First-principles data

## monoclinic ZrO2 (space group P21/c), Nb on Zr's site next to Y on Zr's site, in its lowest form at each charge
DD-r2SCAN results
remark: the supercell may bias an open shell's anisotropy; not checked against measurements
linear strain dependence of the formation energy under in-plane biaxial tension on (001), defect charge -1, Fermi level pinned at the valence band edge: -108 meV/%
dE^f/dε under [100] uniaxial tension, charge state -1, E<sub>F</sub> = E<sub>V</sub>: -69 meV/%

## In-Ga-O in the amorphous phase (In:Ga at. ratio 1:5), O atom (bonded to 3 Ga at 1.81 to 1.95 Å), defect-free, quenched sample 4
LAK on r2SCAN geometries results
remark: such values missed their lab check; a learned potential made the glass
¹⁷O quadrupolar coupling constant C_Q: 4.56 MHz

## bixbyite In2O3 (space group Ia-3), Hf on In's site next to Mg on In's site, charge +1, spin 1/2, on the In site with 6 O at a mean 2.18 Å and the In site with 6 O at a mean 2.19 Å, about C1 symmetry, nucleus: Mg with 6 O at 2.12 to 2.20 Å, part of the defect, 2.18 Å from the atom with the most spin
r2SCAN on HSE06 geometries results
e²qQ/h for ²⁵Mg: 5.69 MHz
Voronoi spin population of the atom: -0.005 electrons

## Ga-Zn-O in the amorphous phase (Ga:Zn at. ratio 5:1), O atom (bonded to 2 Ga and 1 Zn at 1.82 to 1.91 Å), defect-free, quenched sample 5
r2SCAN with semicore states results
remark: such values missed their lab check; a learned potential made the glass
¹⁷O quadrupolar coupling constant C_Q: 5.41 MHz